Calculated properties

When F on O's site next to a vacancy of Sn in rutile SnO2 (P42/mnm) (charge -2, spin 1/2, about C1 symmetry, nucleus: Sn with 6 O at 1.93 to 2.12 Å, 2.1 Å from the atom with the most spin) is calculated with hybrid DFT (HSE06) (remark: the isotropic part lacks core polarization), the isotropic ¹¹⁹Sn hyperfine coupling a is 160 MHz and the axial ¹¹⁹Sn hyperfine coupling b (A∥ = a + 2b) is 6.07 MHz.
When an O atom (bonded to 1 Ga and 2 Zn; 3.39 Å from the defect) at interstitial H (charge +1; as a hydroxyl; nearest metals Ga at 2.4 Å, Ga at 2.5 Å, Zn at 2.7 Å, Ga at 3.0 Å and Ga at 3.1 Å) in amorphous InGaZnO4 is calculated with LAK on r²SCAN geometries (remark: such values missed their lab check; a learned potential made the glass), the quadrupole coupling C_Q of ¹⁷O is 5.05 MHz.
When an ordered monolayer of the alcohol C4H10O (R-OH → RO* + H*, R = butyl, H* on a surface anion) on pristine (001) facet of monoclinic-phase WO3 (3.69 molecules per nm², 2 per cell) is calculated with rev-vdW-DF2 (remark: protons moved, so the layer isn't quite the equation's product), the number of gauche bonds in the tails is 0 per cell, the mean number of bonds to the surface is 1 per molecule and the mean bond length from the molecule's O to the surface's W is 2.26 Å.
When the reaction aniline → C6H6N* + H* (by C-H scission) on bare Pt(111) (1.07 nm² cell) is calculated with RPBE//r²SCAN+rVV10 (remark: not checked against measurements; its electronic state is in doubt), the reaction energy (from the separated reactants to the adsorbed products, with the surface annealed) is 0.81 eV.
When a rutile TiO2 supercell (8 formula units) containing 1 oxygen vacancy and 2 Y substituting for Ti (lowest arrangement found, (110) film at -2% biaxial strain, space group P1) is calculated with r²SCAN+rVV10 (remark: not checked against measurements; for one orientation of the dopants), the effective coordination number of Y is 5.7, the largest displacement of Y from its ideal site is 0.31 Å and the largest displacement of O from its ideal site is 0.39 Å.
When an H atom (of a hydroxyl; nearest O at 0.970 and 2.21 Å; its O has Zn at 2.01 Å (which has 4 O), Zn at 2.26 Å (5 O), In at 2.32 Å (6 O)) at interstitial H (charge -1; as a hydroxyl; nearest metals Zn at 2.3 Å, Zn at 2.5 Å, Zn at 2.7 Å, In at 2.7 Å and In at 2.8 Å) in amorphous phase of In-Ga-Zn-O with 4:2:3 cation stoichiometry is calculated with LAK on r²SCAN geometries (remark: such values missed their lab check, which had only other elements; a learned potential made the glass; it may ionize in a larger cell; metals trap two of the electrons, and in HSE06 such forms are almost never as stable as charge +1), the quadrupole coupling C_Q of ²H is 0.291 MHz and the field-gradient asymmetry η is 0.08.
We ran B2GP-PLYP-D3(BJ)//ωB97X-D3(BJ) on the gas-phase EI fragmentation GeCl3(NC4H8) + e⁻ → [NC4H8]⁺ (rearrangement ion) + GeCl3 + 2e⁻ (ligand: pyrrolidino) (remark: not checked against measurements) and found that its thermochemical threshold energy at 0 K is 8.34 eV.
We ran r²SCAN ΔSCF on r²SCAN+rVV10 geometries on an O atom (in C5MoO5; bonded to C) of the adsorbed product of the step Mo(CO)6 → Mo(CO)5* + CO on silanol-terminated SiO2 (α-cristobalite, (101) face) with 4.9 single ≡Si–OH sites per nm² (coverage 0.61 per nm²) (remark: not checked against measurements; the product may have lower forms) and found that its core-level O 1s binding-energy shift (relative to O bonded to C in gaseous hexacarbonylmolybdenum) is -1.77 eV, its initial-state part of the O 1s shift (relative to O bonded to C in gaseous hexacarbonylmolybdenum) is -1.22 eV and its final-state (screening) part of the O 1s shift (relative to O bonded to C in gaseous hexacarbonylmolybdenum) is -0.55 eV.
We ran r²SCAN with HSE06 band edges on a Li interstitial defect in sinoite (N2OSi2) (in the growth that favours it most, with chemical potentials relative to the elements of -1.27 eV for Li) (remark: a lower state may be missing; not checked against measurements) and found that its formation energy with Fermi level at valence band top (charge +1) is -2.80 eV and its formation energy with Fermi level in mid gap is 0.51 eV.
When the dissociation of adsorbed MoO(OH)Cl2 into adsorbed MoOCl2 and OH on the Si-terminated (112) surface of tetragonal MoSi2 is calculated with harmonic transition-state theory on rev-vdW-DF2 (remark: this method missed its lab check on barriers), the log10 of the forward rate constant in s⁻¹ (200 °C) is 11.5, the log10 of the forward rate constant in s⁻¹ (300 °C) is 11.8, the log10 of the forward rate constant in s⁻¹ (400 °C) is 11.9 and the log10 of the backward rate constant in s⁻¹ (300 °C, per site at unit coverages) is 5.8.
We ran r²SCAN on r²SCAN+rVV10 geometries on a Zn atom (in C2H5Zn; bonded to C, and to 3 O of the surface) of reacted ZnEt2 (split into C2H5Zn (on O) and C2H5 (on Al)) on bare α-Al2O3(0001) (coverage 0.73 per nm²) (remark: other products may be lower) and found that its Bader charge of Zn (ground state) is 1.07 e, its Bader charge of Zn (with the core hole, counting its charge) is 1.64 e and its adsorbate's gain of Bader electrons with the core hole (which overstates the charge transfer) is 0.20.
We ran DFT (PBEsol) on an isolated Cu adatom on one Rh layer pseudomorphic with Ru(0001) (remark: not checked against measurements; the added element's arrangement is assumed) and found that its hopping diffusion barrier in the easiest direction is 0.108 eV.
When an isolated pair of neutral Cl and Sr atoms (lowest electronic state found, head-on collision, by centre-of-mass energy) is calculated with scalar-relativistic ωB97M-V (remark: not checked against measurements), the distance of closest approach (at 1000 eV) is 0.536 Å and the distance of closest approach (at 3000 eV) is 0.362 Å.
We ran harmonic transition-state theory on RPBE//rev-vdW-DF2 on the reaction MoCp(CO)2(NO)* → Mo(cyclo[CCHCHCHCH])(CO)2(NO)* + H* on Mo(321) (remark: it probably has a faster way to split) and found that its log10 of the forward rate constant in s⁻¹ (200 °C) is -0.1, its log10 of the forward rate constant in s⁻¹ (300 °C) is 2.1, its log10 of the forward rate constant in s⁻¹ (400 °C) is 3.7, its log10 of the backward rate constant in s⁻¹ (300 °C, per site at unit coverages) is -2.7 and its log10 of the reaction probability per collision from the gas (300 °C) is 0.0.
When H_i in a-In-Ga-Zn-O (In:Ga:Zn = 2:1:2) is calculated with DD-PBE0 (remark: a learned potential made the glass; not checked against measurements; leaves out levels buried in the valence band; some of its traps are shallow in r2SCAN, and may ionise in a larger cell), the standard deviation over sites of the filled Kohn-Sham defect level (charge -1, as a hydroxyl beside two trapped electrons) is 0.45 eV.
When interstitial Sb (Sb_i) diffusion in C (Fd-3m) (path: the lowest for long-range travel, charge 0) is calculated with DFT (PBEsol), the migration barrier is 5.66 eV.